{"compound": "monoclinic As2Se3", "space_group": "P21/c", "system": "interstitial P", "method": "DD-RSH-CAM", "d_NN(P–Se) at q = +3 [Å]": 2.25, "d_NN(P–Se) at q = +1 [Å]": 2.25, "d_NN(P–Se) at q = -1 [Å]": 2.22, "d_NN(P–Se) at q = -3 [Å]": 2.31}